{"formula": "gaseous SiF2(OEt)", "case": "name: ethoxodifluorosilicon", "xc": "ωB97M-V without VV10//ωB97X-D3(BJ)", "remark": "not checked against measurements", "mean static electronic polarizability [Å³]": 8.45}
{"formula": "gaseous HfI(NMe2)3", "case": "name: tris(dimethylamido)iodohafnium", "xc": "ωB97M-V without VV10//ωB97X-D3(BJ)", "remark": "not checked against measurements", "mean static electronic polarizability [Å³]": 27.2}
{"formula": "gaseous GeOF2", "case": "name: difluorooxogermanium", "xc": "ωB97M-V without VV10//ωB97X-D3(BJ)", "remark": "not checked against measurements", "mean static electronic polarizability [Å³]": 4.64}
{"formula": "gaseous FeI2(CO)3", "case": "name: tricarbonyldiiodoiron", "xc": "ωB97M-V without VV10//ωB97X-D3(BJ)", "remark": "not checked against measurements; a ground state's spin is unsure", "mean static electronic polarizability [Å³]": 21.9}
{"formula": "gaseous SiH2ClI", "case": "name: chloroiodosilane", "xc": "ωB97M-V without VV10//ωB97X-D3(BJ)", "remark": "not checked against measurements", "mean static electronic polarizability [Å³]": 11.1}
{"formula": "gaseous MoH", "case": "name: molybdenum monohydride", "xc": "ωB97M-V without VV10//ωB97X-D3(BJ)", "remark": "not checked against measurements", "mean static electronic polarizability [Å³]": 10.1}
{"formula": "gaseous HfF2(NH3)", "case": "name: amminedifluorohafnium", "xc": "ωB97M-V without VV10//ωB97X-D3(BJ)", "remark": "not checked against measurements; the spin-orbit correction may lower a closed shell slightly too much", "mean static electronic polarizability [Å³]": 14.1}
{"formula": "gaseous CuCp(NCMe)", "case": "name: (acetonitrile)(cyclopentadienyl)copper", "xc": "ωB97M-V without VV10//ωB97X-D3(BJ)", "remark": "not checked against measurements", "mean static electronic polarizability [Å³]": 17.2}
{"formula": "gaseous IrH2", "case": "name: iridium dihydride", "xc": "ωB97M-V without VV10//ωB97X-D3(BJ)", "remark": "not checked against measurements", "mean static electronic polarizability [Å³]": 5.78}
{"formula": "gaseous CuH", "case": "name: copper monohydride", "xc": "ωB97M-V without VV10//ωB97X-D3(BJ)", "remark": "not checked against measurements", "mean static electronic polarizability [Å³]": 4.77}
{"formula": "gaseous Ir(OMe)", "case": "name: methoxoiridium", "xc": "ωB97M-V without VV10//ωB97X-D3(BJ)", "remark": "not checked against measurements", "mean static electronic polarizability [Å³]": 9.60}
{"formula": "gaseous In(O)H", "case": "name: hydridooxoindium", "xc": "ωB97M-V without VV10//ωB97X-D3(BJ)", "remark": "not checked against measurements", "mean static electronic polarizability [Å³]": 5.91}
{"formula": "gaseous MoCp(OMe)2", "case": "name: (cyclopentadienyl)dimethoxomolybdenum", "xc": "ωB97M-V without VV10//ωB97X-D3(BJ)", "remark": "not checked against measurements", "mean static electronic polarizability [Å³]": 19.2}
{"formula": "gaseous LaCl3(AsH3)", "case": "name: (arsine)trichlorolanthanum", "xc": "ωB97M-V without VV10//ωB97X-D3(BJ)", "remark": "not checked against measurements", "mean static electronic polarizability [Å³]": 17.9}
{"formula": "gaseous BCl3(AsH3)", "case": "name: (arsine)trichloroboron", "xc": "ωB97M-V without VV10//ωB97X-D3(BJ)", "remark": "not checked against measurements", "mean static electronic polarizability [Å³]": 13.5}
{"formula": "gaseous MnBr(CO)2", "case": "name: bromodicarbonylmanganese", "xc": "ωB97M-V without VV10//ωB97X-D3(BJ)", "remark": "not checked against measurements", "mean static electronic polarizability [Å³]": 14.0}
{"formula": "gaseous SiH3(dmp)", "case": "name: (3-dimethylaminopropyl)silane", "xc": "ωB97M-V without VV10//ωB97X-D3(BJ)", "remark": "not checked against measurements", "mean static electronic polarizability [Å³]": 15.1}
{"formula": "gaseous HfOBr", "case": "name: bromooxohafnium", "xc": "ωB97M-V without VV10//ωB97X-D3(BJ)", "remark": "not checked against measurements", "mean static electronic polarizability [Å³]": 13.6}
{"formula": "gaseous InMe(OH)", "case": "name: hydroxo(methyl)indium", "xc": "ωB97M-V without VV10//ωB97X-D3(BJ)", "remark": "not checked against measurements", "mean static electronic polarizability [Å³]": 9.74}
{"formula": "gaseous GeF(NH2)3", "case": "name: triaminofluorogermane", "xc": "ωB97M-V without VV10//ωB97X-D3(BJ)", "remark": "not checked against measurements", "mean static electronic polarizability [Å³]": 8.26}
{"formula": "gaseous NHiPr", "case": "name: isopropylaminyl radical", "xc": "ωB97M-V without VV10//ωB97X-D3(BJ)", "remark": "not checked against measurements", "mean static electronic polarizability [Å³]": 7.22}
{"formula": "gaseous BBrI", "case": "name: bromoiodoboron", "xc": "ωB97M-V without VV10//ωB97X-D3(BJ)", "remark": "not checked against measurements", "mean static electronic polarizability [Å³]": 11.0}
{"formula": "gaseous RhBr4", "case": "name: rhodium tetrabromide", "xc": "ωB97M-V without VV10//ωB97X-D3(BJ)", "remark": "not checked against measurements", "mean static electronic polarizability [Å³]": 21.1}
{"formula": "gaseous Fe(C6H6)", "case": "name: (benzene)iron", "xc": "ωB97M-V without VV10//ωB97X-D3(BJ)", "remark": "not checked against measurements; spin-contaminated", "mean static electronic polarizability [Å³]": 13.4}
{"formula": "gaseous InF3(NCMe)", "case": "name: (acetonitrile)trifluoroindium", "xc": "ωB97M-V without VV10//ωB97X-D3(BJ)", "remark": "not checked against measurements", "mean static electronic polarizability [Å³]": 8.94}
{"formula": "gaseous Ni(NH2)", "case": "name: amidonickel", "xc": "ωB97M-V without VV10//ωB97X-D3(BJ)", "remark": "not checked against measurements", "mean static electronic polarizability [Å³]": 6.94}
{"formula": "gaseous IrCp(CO)(OH2)", "case": "name: aqua(carbonyl)(cyclopentadienyl)iridium", "xc": "ωB97M-V without VV10//ωB97X-D3(BJ)", "remark": "not checked against measurements", "mean static electronic polarizability [Å³]": 16.8}
{"formula": "gaseous Sn(allyl)Me3", "case": "name: (allyl)trimethyltin", "xc": "ωB97M-V without VV10//ωB97X-D3(BJ)", "remark": "not checked against measurements", "mean static electronic polarizability [Å³]": 17.6}
{"formula": "gaseous Mo(CO)2(NO)", "case": "name: dicarbonyl(nitrosyl)molybdenum", "xc": "ωB97M-V without VV10//ωB97X-D3(BJ)", "remark": "not checked against measurements", "mean static electronic polarizability [Å³]": 14.2}
{"formula": "gaseous RuI2(CO)", "case": "name: carbonyldiiodoruthenium", "xc": "ωB97M-V without VV10//ωB97X-D3(BJ)", "remark": "not checked against measurements", "mean static electronic polarizability [Å³]": 20.1}
{"formula": "gaseous CoF3", "case": "name: cobalt trifluoride", "xc": "ωB97M-V without VV10//ωB97X-D3(BJ)", "remark": "not checked against measurements", "mean static electronic polarizability [Å³]": 4.49}
{"formula": "gaseous WCl5(OH)", "case": "name: pentachloro(hydroxo)tungsten", "xc": "ωB97M-V without VV10//ωB97X-D3(BJ)", "remark": "not checked against measurements", "mean static electronic polarizability [Å³]": 19.6}